Simulation summary

1. Mg2NiZn3 [R-3m]: HSE06 formation energy -0.23 eV/atom
2. B1 Pt2 Zn1 [Imma]: r²SCAN+SOC density of states within about 0.4 eV of the Fermi level 0.248 states/eV per atom
3. Ag1 Al1 Ba1 Ge2 [I4̄m2]: HSE06 (remark: doubtful: it includes the strain energy of another functional's geometry) formation energy -0.37 eV/atom
4. Hg2 Se3 Te1 Zn2 [R3m]: PET-OMAD-S (machine-learned potential) lowest optical phonon at the zone centre (negative if imaginary) 18.96 cm⁻¹
5. Cu2InAlSe4 [I-4], +0.75% biaxial strain in the (001) plane: DD-PBE0 calculated band gap 1.15 eV
6. Hg2 Mg1 Se6 Zn3 [P3m1]: r²SCANh calculated smallest direct gap 1.206 eV
7. Cl6 Cs2 Hg1 Sr1 [Fm3̄m]: PET-MAD-S 1.6+D3(BJ) (machine-learned potential) bulk modulus 28 GPa
8. half-Heusler ZrCoAs, +1.2% (001) biaxial strain: r2SCAN density 7.524 g/cm³, mean distance to the nearest neighbour 2.527 Å, shortest distance from Zr to its first shell of neighbours 2.527 Å, longest distance from Zr to its first shell of neighbours 2.527 Å, strain normal to the (001) plane -0.752 %
9. wulfenite (PbMoO₄), at p = 6 GPa: rMS-RPBEl calculated smallest direct gap 2.619 eV
10. Cu1 Ti3 [Pm3̄n], with the lattice vectors of Ti₃Au: MACE-MPA-0 (machine-learned potential) lowest optical phonon at the zone centre (negative if imaginary) 127.5 cm⁻¹
11. Al2 As4 Ca3 [C2/c], -1.2% (010) biaxial strain: GLLB-SC calculated band gap 2.20 eV
12. Ge4 Si1 Sn3 [Pmm2]: r2SCAN longest distance from Si to its first shell of neighbours 2.596 Å
13. Ag2 Bi1 Br4 Cl2 Na1 [P1]: PBEsol volume 27.9 Å³/atom
14. Mo3 Ti5 [Cmmm]: SevenNet-0 (machine-learned potential) bulk modulus 168 GPa
15. Cd1 Mg1 Se1 Te1 [R3m]: r2SCAN volume 30.8 Å³/atom
16. Ag2 Mg3 Zn1 [P4/mmm]: PBEsol (remark: without LO-TO splitting) highest zone-center phonon 247 cm-1
17. Nb2 W1 Zr1 [Fm3̄m], with the lattice vectors of ZrWMo₂: LDA calculated band gap 0.00 eV
18. SrIn2S4 [I422]: PET-MAD-S 1.6+D3(BJ) (machine-learned potential) bulk modulus 37 GPa
19. Ru1 Si2 V5 [P4̄m2]: PET-OMAD-S (machine-learned potential) (remark: without LO-TO splitting) highest zone-center phonon 384 cm-1
20. Nb1 Se4 Tl3 [I4̄3m]: PET-OMat-S (machine-learned potential) volume 32.7 Å³/atom
21. Zr2AgAl [I4/mmm]: PET-MAD-S 1.6 (machine-learned potential) formation energy -0.28 eV/atom
22. Cd2 Rb2 S1 Se2 [C2/m]: mBEEF electron effective mass 0.27 m_e
23. Bi1 Mn2 O6 Y1 [R3], with the lattice vectors of Mg₂YBiO₆: PBEsol+U largest spin moment on one atom 4.216 μB
24. F [I4/m], at p = 2 GPa: r²SCAN+D3(BJ) (remark: doubtful) change in volume -16.96 %